Calculated properties

FrRb2Ag3As2 in R-3m, on the lattice of FrRb2Ag3Sb2; MS2; calculated minimum direct band gap: 1.540 eV
Ti3Co2Ag in P4/mmm; DFT-LDA; magnetization M: 0.00 μB/atom
c-TiS2; DFT (r2SCAN) (remark: doubtful); frequency of the lowest Γ-point optical mode (negative values denote imaginary frequencies): -58.20 cm⁻¹
Rb2O in P-3m1, #164; hybrid DFT (HSE06); calculated bandgap energy: 1.10 eV
Mo2WB2 in P4/mbm; DFT (PBEsol); room-temperature resistivity: 21.2 micro-ohm cm
MgPb2SnSe4 in C2/m, #12; hybrid DFT (HSE06); ΔHf: -0.72 eV atom⁻¹
TiNi4Cu in F-43m; revTPSS; calculated bandgap energy: 0.00 eV
SbGaTe3 in P2_1/m, #11; r2SCAN+D3(BJ) (remark: without LO-TO splitting); maximum zone-center phonon frequency (no LO-TO splitting): 219 cm⁻¹